Computed values

Nb(NtBu)(NEt2)3 adsorbed on hydroxylated α-Al2O3(0001), with 15.3 bridging OH per nm², coverage 0.73 per nm², intact / r2SCAN+rVV10 / net Bader charge of the adsorbate: 0.01 e / E_vac(after adsorption) − E_vac(before adsorption): -0.19 eV
ZnF2(110) surface with one added formula unit of ZnF2, reaction Zn* + 2 F* + 2 Hacac(g) → Zn(acac)2(g) + 2 HF(g) at the added Zn atom (originally bonded to 5 F), 1.65 nm² cell / rev-vdW-DF2//r2SCAN+rVV10 (remark: r2SCAN+rVV10 missed its lab check on which materials etch) / total reaction energy per atom removed: 0.99 eV